| Formula | Space group | Case | Functional | Remark | Result |
|---|---|---|---|---|---|
| h-BN | P63/mmc | Be on B's site next to C on B's site, at the measured lattice, charge -1, spin 1/2, about Cs symmetry, nucleus: B with 3 N at 1.41 to 1.48 Å, 2.47 Å from the atom with the most spin | HSE | in a test radical the isotropic part was over 25% off the all-electron value | isotropic component of the boron-11 hyperfine interaction 5.36 MHz; ¹¹B anisotropic hyperfine constant b (A∥ = a + 2b) 5.49 MHz |
| OsAl | Pm-3m | dissolved Na, rich limits set by the pure elements or spontaneous vacancies, ignoring other compounds | RPBE on r2SCAN geometries | the same calculation in r2SCAN missed its lab check; this route is in doubt | equilibrium activation energy Q for diffusion via Os vacancies in the Os-rich limit, measured from its lowest-energy site 3.68 eV; activation energy for Al-vacancy-mediated diffusion at equilibrium under Os-rich conditions, referenced to the most stable site 6.36 eV; activation energy for Os-vacancy-mediated diffusion at equilibrium under Al-rich conditions, referenced to the most stable site 2.95 eV; equilibrium activation energy Q for diffusion via Al vacancies in the Al-rich limit, measured from its lowest-energy site 8.53 eV |
| rock salt GaN with Ca on 16.7% of the cation sites and Nb on 8.33% of the cation sites | - | stress-free, one quasi-random Ga36Ca8Nb4N48 cell | DFT-LDA | not checked against measurements | unit-cell edge length a 4.382 Å |
| WC | P-6m2 | WC-type structure, in biaxial tension in (11-20), equal strains in the plane, free along its normal | r²SCAN | - | d(W–C) of the most stretched bond at biaxial strain ε = 10% 2.449 Å |